| Compound | Space group | System | Theory | Calculated energy gap [eV] |
|---|---|---|---|---|
| Pd₃Te₂Se₂ | Cm | - | DFT-HSE06 | 0.0 |
| PtRh₄ (0 0 1) | I4/m | 7.6 Å thick film | DFT-HSE06 | 0.0 |
| FeAs₄ (1 1 0) | C2/m | 10.5 Å thick film | DFT (LDA) | 0.0 |
| GaCdSbTe (11-20) | R3m | 8.8 Å thick film | DFT-HSE06 | 1.8 |
| ordered Ta₀.₅Nb₀.₅Ni | Imma | - | DFT-PBEsol | 0.0 |
| GaInNAs (1 1 0) | Pmc2₁ | 16.4 Å thick film | HISS+SOC | 1.3 |
| AlIn₂Zr (1 0 0) | I4/mmm | 8.2 Å thick film | DFT-HSE06 | 0.0 |
| CdBaOS (11-20) | P6₃mc | 4.2 Å thick film | DFT-r2SCAN | 2.8 |
| BiSb₃S₆ | P2₁/m | - | CAM-B3LYP | 3.7 |
| SrAu2Ge2 | P4/nmm | - | HSE12s | 0.0 |
| CdPb₂Se₃ | Immm | - | vdW-DF-C09 | 0.3 |
| HgSrO₂ (11-20) | R-3m | 11.5 Å thick film | DFT-r2SCAN | 2.4 |
| MgZr2Au3 | - | (101) film, about 12 Å thick ({301} on the underlying tetragonal axes), with Cu for the outermost Au | DFT-HSE06 | 0.0 |
| Ni₂ScP₂ | I4/mmm | - | HSE03 | 0.0 |
| Al₃GaAsSb₃ (11-20) | P3m1 | 6.4 Å thick film | r²SCAN-L | 0.8 |
| AlSr | - | (10-10)-oriented film, ~12 Å thick, outermost Al replaced by Zn | HISS+SOC | 0.0 |